Formula & Symmetry & experimental value & Theory & Result \\
\hline
L21 SnNi$_2$Mg & - & - & HSE06 & density 7.58 g/cm³; energy above competing phases -15 meV/atom \\
SiAs$_2$Se$_4$ & P4$_2$/m & - & r2SCAN+rVV10 & density 4.02 g/cm³; energy above competing phases 20 meV/atom; cohesive energy 3.37 eV/atom \\
Ti3Sn2O8 & R-3m & - & r2SCAN & density 4.06 g/cm³; energy above competing phases 66 meV/atom; cohesive energy 6.00 eV/atom \\
SnK$_2$O$_3$ & Pnma & density = 3.83 g/cm³ (X-ray density, X-ray diffraction) & r2SCAN & density 3.88 g/cm³; energy above competing phases -22 meV/atom; cohesive energy 4.03 eV/atom \\
GaInPd & F-43m & - & r2SCAN & density 8.20 g/cm³; energy above competing phases 59 meV/atom; cohesive energy 3.53 eV/atom; states at Fermi level 0.37 per eV per atom \\
Tb4Ga13 & Im-3m & - & r2SCAN & density 7.85 g/cm³; energy above competing phases 47 meV/atom; states at Fermi level 0.49 per eV per atom \\
C14 ScFe2 & P63/mmc & - & r2SCAN & density 5.93 g/cm³; energy above competing phases 18 meV/atom; cohesive energy 4.60 eV/atom; states at Fermi level 0.69 per eV per atom \\
ZnLiAsS$_4$ & I-4 & - & r2SCAN & density 2.93 g/cm³; energy above competing phases 42 meV/atom; cohesive energy 3.16 eV/atom \\
Al$_2$Cu$_7$O$_{10}$ & P-1 & - & r2SCAN+U+rVV10 & density 5.74 g/cm³; energy above competing phases 45 meV/atom \\
X2 phase Y$_2$SiO$_5$ & - & density = 4.44 g/cm³ (single crystal, X-ray density, X-ray diffraction) & r2SCAN & density 4.42 g/cm³; energy above competing phases -36 meV/atom; cohesive energy 7.03 eV/atom \\
AlMoSi & Fdd2 & - & r2SCAN+rVV10 & density 5.92 g/cm³; energy above competing phases 30 meV/atom; cohesive energy 5.25 eV/atom; states at Fermi level 0.53 per eV per atom \\
Al$_{14}$Ba$_{12}$O$_{33}$ & P1 & - & r2SCAN & density 4.13 g/cm³; energy above competing phases 42 meV/atom; cohesive energy 6.06 eV/atom \\
PbUO4 & Pbcm & - & r2SCAN & density 9.20 g/cm³; energy above competing phases -56 meV/atom; cohesive energy 5.95 eV/atom \\
BeSiP2 & I-42d & - & r2SCAN & density 2.46 g/cm³; energy above competing phases -153 meV/atom; cohesive energy 4.27 eV/atom \\
Nb$_2$TiS$_6$ & P-3m1 & - & vdW-DF-cx & density 4.28 g/cm³; energy above competing phases 14 meV/atom; states at Fermi level 0.63 per eV per atom \\
W$_3$Zr$_2$Si & P6$_3$/mmc & - & r2SCAN & density 11.94 g/cm³; energy above competing phases 127 meV/atom; cohesive energy 6.95 eV/atom; states at Fermi level 0.76 per eV per atom \\
Be$_2$CaSiO$_5$ & P31c & - & r2SCAN & density 3.30 g/cm³; cohesive energy 6.11 eV/atom \\
Ca$_2$Sr$_4$Ba$_2$CsH$_5$S$_6$ & I4/mmm & - & r2SCAN & density 3.53 g/cm³; cohesive energy 3.94 eV/atom \\
SnIn$_2$CdN$_4$ & Pmc2$_1$ & - & r2SCAN+rVV10 & density 6.93 g/cm³; energy above competing phases 43 meV/atom; cohesive energy 3.68 eV/atom \\
Sn$_6$CrGe$_6$Te$_{13}$ & R3 & - & r2SCAN & density 6.14 g/cm³; energy above competing phases 70 meV/atom; cohesive energy 3.05 eV/atom; states at Fermi level 0.15 per eV per atom \\
V$_2$PTe$_2$ & R-3m & - & r2SCAN+rVV10 & density 6.05 g/cm³; energy above competing phases 102 meV/atom; cohesive energy 4.28 eV/atom; states at Fermi level 0.40 per eV per atom \\
In$_2$Y$_4$KN$_3$ & R-3m & - & PBEsol & density 5.49 g/cm³; energy above competing phases 102 meV/atom; states at Fermi level 0.47 per eV per atom \\
Pt$_2$CuO$_3$ & C2/m & - & r2SCAN & density 12.04 g/cm³; energy above competing phases 55 meV/atom; cohesive energy 4.52 eV/atom; states at Fermi level 0.27 per eV per atom \\
Zr$_2$(OH)$_2$C & R-3m & - & r2SCAN+D4 & density 5.24 g/cm³; states at Fermi level 0.19 per eV per atom \\